First-principles data

With RPBE, we obtain for MgBi2TiO6 (R3) a CBM effective mass of 0.92 m0. With DFT-PBE, we obtain for LiCsH4SO5 (Cm, monoclinic) (-3% biaxial strain parallel to (001)) a CBM effective mass of 1.14 m0. With DFT (LDA), we obtain for Cs2Tl2I3Cl3 (R3m) (-0.5% biaxial strain in the (0001) plane) a CBM effective mass of 0.22 m0. With DFT-PBE, we obtain for a sheet of Ge2SSe (-2.4% biaxial strain in its plane) (remark: doubtful) a CBM effective mass of 0.23 m0. With DFT (LDA), we obtain for ScPb2TaO6 (Pmm2) a CBM effective mass of 0.32 m0. Calculations on the gallium aluminum nitride Ga5AlN6 (Cm, monoclinic) (+4.5% equibiaxial strain in (100), other strain components zero) with PBEsol+D3(BJ) yield a CBM effective mass of 0.13 m0. Calculations on cubic perovskite lead titanate with DFT-PBEsol (remark: doubtful) yield a CBM effective mass of 0.65 m0. Calculations on ordered Ga0.75Al0.25N (Cm, monoclinic) (in the In3AlN4 lattice) with DFT-r2SCAN yield a CBM effective mass of 0.11 m0. Calculations on H4MnO2Br2 (C2/m) with DFT-r2SCAN (remark: not the ground state; doubtful) yield a CBM effective mass of 1.84 m0. Calculations on HfSn2SiO8 (Cmmm) (-1.5% biaxial strain in the (001) plane) with DFT-PBEsol yield a CBM effective mass of 0.30 m0. With DFT-PBEsol, we obtain for GeZrO4 (P-4m2) a CBM effective mass of 0.26 m0. Calculations on spinel cadmium aluminate (Fd-3m, cubic) with DFT-PBE yield a CBM effective mass of 0.29 m0. With DFT-PBEsol, we obtain for BaCaHfZrO6 (I-4) (+1% biaxial strain in the (100) plane, other dimensions held) a CBM effective mass of 1.22 m0. Calculations on the scandium yttrium oxide ScYO3 (R3c, rhombohedral) (uniaxially strained by -2.25% along [0001], zero transverse strain) with DFT-r2SCAN yield a CBM effective mass of 1.09 m0. Calculations on Zn2SrPAs (P4mm, tetragonal) with DFT-r2SCAN yield a CBM effective mass of 0.21 m0. With DFT (LDA), we obtain for GeSi2O6 (C222) (+2% biaxial strain in the (100) plane) a CBM effective mass of 0.64 m0. With LAK, we obtain for ordered Ga0.5Al0.5N (P3m1, trigonal) (-2.4% biaxial strain parallel to (0001)) a CBM effective mass of 0.28 m0. Calculations on ordered GaTe0.25Se0.75 (P3m1, trigonal) (-0.5% strain applied along the [0001] axis) with PBE+D3(BJ) yield a CBM effective mass of 0.08 m0. Calculations on In2Ge2O5 (P-3m1, trigonal) with DFT-PBE (remark: doubtful: the gap is so narrow that the bands may be inverted) yield a CBM effective mass of 0.17 m0. Calculations on MoWSe2Te2 (P-6m2, hexagonal) (-2.4% biaxial strain parallel to (0001)) with rev-vdW-DF2 yield a CBM effective mass of 0.41 m0. Calculations on the scandium indium nitride Sc5In2N7 (C2/m, monoclinic) with optB88-vdW yield a CBM effective mass of 0.42 m0. With DFT-PBEsol, we obtain for the lanthanum silver titanium oxide LaAgTi2O6 (P4/mmm, tetragonal) (+1.2% biaxial strain parallel to (001)) a CBM effective mass of 0.62 m0. Calculations on TiZrPbSrO6 (F-43m, cubic) (+2.4% biaxial strain parallel to (001)) with DFT-PBE (remark: doubtful) yield a CBM effective mass of 0.75 m0. Calculations on the barium hafnium lead oxide Ba2HfPbO6 (P4/mmm, tetragonal) (+0.75% biaxial strain parallel to (001)) with DFT-PBEsol yield a CBM effective mass of 0.19 m0.